1. BiIn3Ag (P21/m, #11): r2SCAN+rVV10 CIELAB lightness L* 91, CIELAB a* 0.00, b* coordinate in CIELAB colour space -1, C* (CIELAB color) 1